Calculated properties

transition-state theory on PBEsol gives a single Pd adatom at a close-packed step on the Nb(110) surface (remark: the same calculation in r2SCAN+rVV10 missed its lab check on barriers; the prefactor is assumed, and may be tenfold off) a per-path rate constant for interlayer exchange down the step at 25 °C of 0.051 s⁻¹, a per-path rate constant for interlayer exchange down the step at 100 °C of 26 s⁻¹, a per-path rate constant for interlayer exchange down the step at 250 °C of 32000 s⁻¹ and a per-path rate constant for interlayer exchange down the step at 400 °C of 1.6e+06 s⁻¹. transition-state theory on PBEsol with r2SCAN+rVV10's prefactor gives a single nickel adatom at an A-type step, with its square microfacet, on Re(0001) (remark: the same calculation in r2SCAN+rVV10 missed its lab check on barriers; the prefactor is assumed, and may be tenfold off) a per-path rate constant for interlayer exchange down the step at 25 °C of 1.1 s⁻¹, a per-path rate constant for interlayer exchange down the step at 100 °C of 360 s⁻¹, a per-path rate constant for interlayer exchange down the step at 250 °C of 280000 s⁻¹ and a per-path rate constant for interlayer exchange down the step at 400 °C of 1.1e+07 s⁻¹. transition-state theory on r2SCAN+rVV10 with PBEsol's prefactor predicts that a single magnesium adatom at an A-type step, with its square microfacet, on Pt(111) (remark: this method missed its lab check on barriers; the slab's magnetism may be an artefact; the prefactor is assumed, and may be tenfold off) has a per-path rate constant for interlayer exchange down the step at 25 °C of 68 s⁻¹, a per-path rate constant for interlayer exchange down the step at 100 °C of 9500 s⁻¹, a per-path rate constant for interlayer exchange down the step at 250 °C of 2.7e+06 s⁻¹ and a per-path rate constant for interlayer exchange down the step at 400 °C of 6e+07 s⁻¹. transition-state theory on PBEsol with r2SCAN+rVV10's prefactor gives a single Cr adatom at an A step (with a square microfacet) of Au(111) (remark: the same calculation in r2SCAN+rVV10 missed its lab check on barriers; the prefactor is assumed, and may be tenfold off) a per-path rate constant for interlayer exchange down the step at 25 °C of 2.6e+09 s⁻¹, a per-path rate constant for interlayer exchange down the step at 100 °C of 8.9e+09 s⁻¹ and a per-path rate constant for interlayer exchange down the step at 250 °C of 3.6e+10 s⁻¹. transition-state theory on RPBE with r2SCAN+rVV10's prefactor predicts that one adsorbed cobalt atom at a step with a triangular microfacet (B type) on the (111) surface of iridium (remark: the same calculation in r2SCAN+rVV10 missed its lab check on barriers; the prefactor is assumed, and may be tenfold off) has a per-path rate constant for interlayer exchange down the step at 25 °C of 0.46 s⁻¹, a per-path rate constant for interlayer exchange down the step at 100 °C of 160 s⁻¹, a per-path rate constant for interlayer exchange down the step at 250 °C of 130000 s⁻¹ and a per-path rate constant for interlayer exchange down the step at 400 °C of 5.3e+06 s⁻¹. transition-state theory on r2SCAN+rVV10 predicts that a single hafnium adatom at an A-type step, with its square microfacet, on Ag(111) (remark: this method missed its lab check on barriers; the adatom is metastable, as it's lower once it enters or rearranges the surface; the prefactor is assumed, and may be tenfold off; only a scale, as the barrier is under 3 kT) has a per-path rate constant for interlayer exchange down the step at 25 °C of 8.6e+11 s⁻¹, a per-path rate constant for interlayer exchange down the step at 100 °C of 9.4e+11 s⁻¹, a per-path rate constant for interlayer exchange down the step at 250 °C of 1e+12 s⁻¹ and a per-path rate constant for interlayer exchange down the step at 400 °C of 1.1e+12 s⁻¹. transition-state theory on RPBE with r2SCAN+rVV10's prefactor gives a lone Mg adatom at an A-type step edge on the Mg(0001) surface (remark: the same calculation in r2SCAN+rVV10 missed its lab check on barriers; the prefactor is assumed, and may be tenfold off; only a scale, as the barrier is under 3 kT) a per-path rate constant for interlayer exchange down the step at 25 °C of 8.9e+11 s⁻¹, a per-path rate constant for interlayer exchange down the step at 100 °C of 9.3e+11 s⁻¹, a per-path rate constant for interlayer exchange down the step at 250 °C of 9.8e+11 s⁻¹ and a per-path rate constant for interlayer exchange down the step at 400 °C of 1e+12 s⁻¹. transition-state theory on RPBE with r2SCAN+rVV10's prefactor predicts that a single Ni adatom at a close-packed step on the Cu(100) surface (remark: the same calculation in r2SCAN+rVV10 missed its lab check on barriers; the prefactor is assumed, and may be tenfold off) has a per-path rate constant for interlayer exchange down the step at 25 °C of 45000 s⁻¹, a per-path rate constant for interlayer exchange down the step at 100 °C of 1.8e+06 s⁻¹, a per-path rate constant for interlayer exchange down the step at 250 °C of 1.2e+08 s⁻¹ and a per-path rate constant for interlayer exchange down the step at 400 °C of 1.2e+09 s⁻¹. transition-state theory on PBEsol with r2SCAN+rVV10's prefactor gives a single Al adatom at an A step (with a square microfacet), with Bi in every second site of its edge, of Al(111) (remark: the same calculation in r2SCAN+rVV10 missed its lab check on barriers; the adatom is metastable, as it's lower once it enters or rearranges the surface; the added element's arrangement is assumed; the prefactor is assumed, and may be tenfold off; only a scale, as the barrier is under 3 kT) a per-path rate constant for interlayer exchange down the step at 25 °C of 5.7e+11 s⁻¹, a per-path rate constant for interlayer exchange down the step at 100 °C of 8.3e+11 s⁻¹, a per-path rate constant for interlayer exchange down the step at 250 °C of 1.3e+12 s⁻¹ and a per-path rate constant for interlayer exchange down the step at 400 °C of 1.6e+12 s⁻¹. transition-state theory on r2SCAN+rVV10 with PBEsol's prefactor gives a single Hf adatom at a close-packed step on the Rh(100) surface (remark: this method missed its lab check on barriers; the program warned about an electronic state; the slab's magnetism may be an artefact; the prefactor is assumed, and may be tenfold off) a per-path rate constant for interlayer exchange down the step at 25 °C of 0.00043 s⁻¹, a per-path rate constant for interlayer exchange down the step at 100 °C of 0.59 s⁻¹, a per-path rate constant for interlayer exchange down the step at 250 °C of 2200 s⁻¹ and a per-path rate constant for interlayer exchange down the step at 400 °C of 220000 s⁻¹. transition-state theory on r2SCAN+rVV10 with PBEsol's prefactor gives a single Mn adatom at a close-packed step of Ta(110) (remark: this method missed its lab check on barriers; functionals disagree on its spin; the slab's magnetism may be an artefact; the prefactor is assumed, and may be tenfold off) a per-path rate constant for interlayer exchange down the step at 25 °C of 0.033 s⁻¹, a per-path rate constant for interlayer exchange down the step at 100 °C of 20 s⁻¹, a per-path rate constant for interlayer exchange down the step at 250 °C of 30000 s⁻¹ and a per-path rate constant for interlayer exchange down the step at 400 °C of 1.8e+06 s⁻¹. transition-state theory on r2SCAN+rVV10 with PBEsol's prefactor predicts that one adsorbed copper atom at a step with a triangular microfacet (B type) on the (0001) surface of zirconium (remark: this method missed its lab check on barriers; the slab's magnetism may be an artefact; the prefactor is assumed, and may be tenfold off) has a per-path rate constant for interlayer exchange down the step at 25 °C of 1.4e+07 s⁻¹, a per-path rate constant for interlayer exchange down the step at 100 °C of 1.5e+08 s⁻¹, a per-path rate constant for interlayer exchange down the step at 250 °C of 2.2e+09 s⁻¹ and a per-path rate constant for interlayer exchange down the step at 400 °C of 9.7e+09 s⁻¹.